Computed values

Task: estimate the r²SCAN+rVV10 result for Sr2MnGaSe5 in Cmc21.
Answer: density 5.14 g/cm³

Q: What does r²SCAN+rVV10 give for At$_3$V in P6$_3$/mcm?
A: The volume is 37.4 Å³ per atom.

Q: What does r2SCAN meta-GGA give for Co$_2$Ir$_3$Rh$_5$ in C2/m?
A: The states at the Fermi level is 1.12 per eV per atom.

Q: What does r²SCAN+rVV10 give for FSe$_2$ in P1?
A: The hole mass (at 7° from [011]) is 0.13 m_e, the hole mass (at 18° from [01−1]) is 2.4 m_e and the hole mass (at 17° from the normal to the bc plane) is 2.5 m_e.

Task: estimate the r2SCAN meta-GGA result for scandium tellurate (Sc$_2$TeO$_6$) in P4$_2$/mnm.
Answer: electron mass (in the ab plane) 6.5 m_e and electron mass (along c) 0.70 m_e

Q: What does r²SCAN+rVV10 give for C$_8$H$_{18}$BrNO$_2$SZn in P$\bar{1}$?
A: The quadrupole coupling size (Zn) is 24.1 MHz, the highest NQR line (Zn) is 6.92 MHz, the field gradient Vzz (S) is -21.0 ×10²¹ V/m², the field gradient's asymmetry (S) is 0.44, the quadrupole coupling size (S) is 35.3 MHz and the highest NQR line (S) is 18.2 MHz.

Q: What does r²SCAN+rVV10 give for Ba$_2$Sb$_2$Sr in P2$_1$/c?
A: The energy above hull is 50 meV/atom, the cohesive energy is 3.63 eV/atom, the density is 4.61 g/cm³ and the formation energy with spin-orbit coupling is -1.237 eV/atom.

Q: What does r²SCAN+SOC give for CsF$_6$K$_2$Sc in P2$_1$/c?
A: The valence spin splitting is 0.00 meV, the valence spin splitting coefficient α is 0.00 eV Å, the conduction spin splitting is 0.00 meV and the conduction spin splitting coefficient α is 0.00 eV Å.

Q: What does r2SCAN meta-GGA give for CaN$_2$Ti in Pna2$_1$?
A: The field gradient Vzz (Ca) is -1.39 ×10²¹ V/m², the field gradient's asymmetry (Ca) is 0.89, the quadrupole coupling size (Ca) is 1.37 MHz, the highest NQR line (Ca) is 0.269 MHz, the field gradient Vzz (Ti) is 2.76 ×10²¹ V/m² and the field gradient's asymmetry (Ti) is 0.24.

Q: What does r²SCAN+rVV10 give for Bi$_2$Na$_3$ScTe$_6$ in C2/m?
A: The band centre from the valence band top (filled shells, Te 5s) is -10.29 eV, the electrons per atom (filled shells, Te 5p) is 4.7 and the band centre from the valence band top (filled shells, Te 5p) is -1.81 eV.

Q: What does r²SCAN+rVV10 give for OPSbSr$_4$ in I4mm?
A: The gap slope with pressure is -28.9 meV/GPa, the calculated gap slope with log volume is 1.38 eV, the calculated least direct gap slope with log volume is 1.52 eV and the hydrostatic bulk modulus is 47.9 GPa.

Q: What does HSE06 hybrid DFT give for RbBa(NH2)3 in C2/c?
A: The calculated least direct gap is 3.54 eV and the calculated band gap with spin-orbit coupling is 3.47 eV.